Simulation summary

r2SCAN+rVV10 run on TlMo3Te3 (21-30) (P6_3/m, hexagonal) finished: surface formation energy = 0.32 J m-2
r2SCAN+rVV10 run on In4As3S (1 0 1) (I-42m, tetragonal) finished: surface formation energy = 0.44 J m-2
r2SCAN+rVV10 run on Cd2SeS (P3m1), (10-10) surface finished: surface formation energy = 0.47 J m-2
PBEsol run on Ca2Pd4As3 (0 0 1) (I-4m2, tetragonal) finished: surface formation energy = 0.87 J m-2